[r2SCAN+rVV10] AuIn2Se (space group Cmc21): average Bader volume per Au atom = 25.5 Å³, average Bader volume per In atom = 22.2 Å³, average Bader volume per Se atom = 32.8 Å³
[r2SCAN meta-GGA] NiRh4Ga3 (space group R-3m): average Bader volume per Ni atom = 10.5 Å³, average Bader volume per Rh atom = 15.9 Å³, average Bader volume per Ga atom = 10.6 Å³
[r2SCAN+rVV10] RbK2NaBr4 (space group Cmcm): average Bader volume per Rb atom = 31.4 Å³, average Bader volume per K atom = 21.9 Å³, average Bader volume per Na atom = 10.1 Å³, average Bader volume per Br atom = 49.4 Å³
[r2SCAN meta-GGA] La2Mn2Cu15 (space group R-3m): average Bader volume per La atom = 20.6 Å³, average Bader volume per Mn atom = 12.5 Å³, average Bader volume per Cu atom = 13.7 Å³
[r2SCAN meta-GGA] CoZnGe (space group P42/mmc): average Bader volume per Co atom = 11.9 Å³, average Bader volume per Zn atom = 13.2 Å³, average Bader volume per Ge atom = 18.0 Å³
[r2SCAN meta-GGA] Fe7Ge4 (space group Cmcm): average Bader volume per Fe atom = 11.2 Å³, average Bader volume per Ge atom = 15.8 Å³
[r2SCAN meta-GGA] Na2H2Te (space group C2/c): average Bader volume per Na atom = 10.9 Å³, average Bader volume per H atom = 8.7 Å³, average Bader volume per Te atom = 61.0 Å³
[r2SCAN meta-GGA] Cs2AgGa3F12 (space group R-3m): average Bader volume per Cs atom = 36.6 Å³, average Bader volume per Ag atom = 19.7 Å³, average Bader volume per Ga atom = 6.4 Å³, average Bader volume per F atom = 14.5 Å³
[r2SCAN meta-GGA] GdPt2AlSi (space group P4/nmm): average Bader volume per Gd atom = 16.9 Å³, average Bader volume per Pt atom = 26.9 Å³, average Bader volume per Al atom = 7.0 Å³, average Bader volume per Si atom = 11.7 Å³
[r2SCAN+rVV10] La5Sn2Se2 (space group Cmce): average Bader volume per La atom = 25.8 Å³, average Bader volume per Sn atom = 36.5 Å³, average Bader volume per Se atom = 33.8 Å³
[r2SCAN+rVV10] Cs2NaLuAs2 (space group Ibam): average Bader volume per Cs atom = 40.7 Å³, average Bader volume per Na atom = 10.4 Å³, average Bader volume per Lu atom = 17.6 Å³, average Bader volume per As atom = 47.4 Å³
[r2SCAN+rVV10] AgNiTe4 (space group P2/m): average Bader volume per Ag atom = 19.8 Å³, average Bader volume per Ni atom = 12.8 Å³, average Bader volume per Te atom = 28.7 Å³
[r2SCAN+U] Li2CaNpF8 (space group C2): average Bader volume per Li atom = 3.1 Å³, average Bader volume per Ca atom = 11.2 Å³, average Bader volume per Np atom = 15.1 Å³, average Bader volume per F atom = 14.4 Å³
[r2SCAN meta-GGA] Li4Pu3ZrS8 (space group R-3m): average Bader volume per Li atom = 4.0 Å³, average Bader volume per Pu atom = 20.1 Å³, average Bader volume per Zr atom = 13.2 Å³, average Bader volume per S atom = 30.0 Å³
[r2SCAN+rVV10] CaLa2Bi2 (space group P4/mbm): average Bader volume per Ca atom = 17.9 Å³, average Bader volume per La atom = 27.8 Å³, average Bader volume per Bi atom = 44.5 Å³
[r2SCAN meta-GGA] Sr2Pt4As3 (space group I-4m2): average Bader volume per Sr atom = 17.4 Å³, average Bader volume per Pt atom = 24.2 Å³, average Bader volume per As atom = 18.2 Å³
[r2SCAN meta-GGA] YPdZn4 (space group F-43m): average Bader volume per Y atom = 14.8 Å³, average Bader volume per Pd atom = 21.2 Å³, average Bader volume per Zn atom = 15.2 Å³
[r2SCAN meta-GGA] Ti3Ni4P4 (space group Immm): average Bader volume per Ti atom = 9.6 Å³, average Bader volume per Ni atom = 10.8 Å³, average Bader volume per P atom = 16.0 Å³
[r2SCAN+rVV10] GeICl (space group Pnma): average Bader volume per Ge atom = 20.4 Å³, average Bader volume per I atom = 42.6 Å³, average Bader volume per Cl atom = 27.6 Å³
[r2SCAN meta-GGA] Ca5MgIn6 (space group Immm): average Bader volume per Ca atom = 15.6 Å³, average Bader volume per Mg atom = 8.4 Å³, average Bader volume per In atom = 40.2 Å³
[r2SCAN meta-GGA] Zr2TiNi3PdAs4 (space group Pm): average Bader volume per Zr atom = 13.5 Å³, average Bader volume per Ti atom = 10.5 Å³, average Bader volume per Ni atom = 12.9 Å³, average Bader volume per Pd atom = 18.7 Å³, average Bader volume per As atom = 20.6 Å³
[r2SCAN meta-GGA] BaPd5As3 (space group Cmcm): average Bader volume per Ba atom = 26.1 Å³, average Bader volume per Pd atom = 17.8 Å³, average Bader volume per As atom = 18.5 Å³
[r2SCAN+U] Mg6ZnCrO8 (space group P4/mmm): average Bader volume per Mg atom = 4.5 Å³, average Bader volume per Zn atom = 8.5 Å³, average Bader volume per Cr atom = 9.0 Å³, average Bader volume per O atom = 13.5 Å³
[r2SCAN meta-GGA] SmAuAl (space group Pnma): average Bader volume per Sm atom = 19.1 Å³, average Bader volume per Au atom = 33.3 Å³, average Bader volume per Al atom = 12.3 Å³